{"compound": "H2O", "space_group": "C2221", "method": "r²SCAN+rVV10", "O-site Vzz [×10²¹ V/m²]": 8.10, "oxygen electric field gradient (EFG) asymmetry parameter": 0.84, "magnitude of e²qQ/h at the O site [MHz]": 5.01, "highest-frequency O NQR line [MHz]": 1.36}
{"compound": "rubidium thallium indium bromide (RbTl₂InBr₆)", "space_group": "R3̄", "method": "r²SCAN+rVV10 shifted to the HSE06 gap", "ordinary refractive index at 589 nm": 1.99, "n (E ∥ c, λ = 589 nm)": 1.97}
{"compound": "Co-Rh-Ir compound CoRh₆Ir₅", "space_group": "Immm", "method": "r2SCAN meta-GGA", "atomic volume [Å³/atom]": 13.7}
{"compound": "Sr-Au-Sn compound SrAu₂Sn", "space_group": "P6₃/mmc", "method": "r2SCAN meta-GGA", "real part ε1 of the complex permittivity for 633 nm light": -7.1, "dielectric loss factor ε″ at 633 nm wavelength": 9.7}